MACE-MPA-0 (machine-learned potential) predicts that cubic Mg$_3$Y$_2$As$_4$ (space group No. 215) has a G$_H$ of 12.91 GPa, a Young's modulus (Voigt–Reuss–Hill average) of 35.73 GPa, an elastic stiffness c11 of 78.06 GPa, an elastic stiffness c12 of 38.15 GPa, an elastic stiffness c44 of 9.57 GPa and a ν$_{VRH}$ of 0.384.
DFT (PBE) gives trigonal HfPb$_5$C$_3$Ge$_3$ (space group No. 156) a density of states N(E) averaged over approximately E$_F$ ± 0.4 eV of 0.454 states/eV per atom.
PET-OMat-S (machine-learned potential) predicts that trigonal NbMoN$_2$ (space group No. 164) has a bulk elastic modulus of 320 GPa.
WC predicts that rhombohedral Zr$_3$NbC$_4$ (space group No. 166) ((0001)-plane biaxial strain: -2%) has a theoretical band-gap energy of 0.00 eV.
DFT-LDA gives monoclinic ZrSi$_2$N$_4$ (space group No. 6) (-2.4% strain applied along the [010] axis) (remark: doubtful) an orientationally averaged effective hole mass (harmonic average) of 1.386 m_e.
DFT (PBEsol) gives tetragonal AgHg$_2$N (space group No. 123) a lowest zone-centre optic mode frequency (negative when imaginary) of -35.10 cm⁻¹.
r2SCAN meta-GGA predicts that monoclinic GeSi$_{11}$ (space group No. 8) (remark: doubtful: it includes the strain energy of another functional's geometry) has a heat of formation of 0.01 eV/atom.
HSE06 hybrid DFT gives a 2D slab of SnGeBi$_4$Te$_8$ (uniaxial ε = -1% along the shortest lattice translation) a theoretical band-gap energy of 0.98 eV.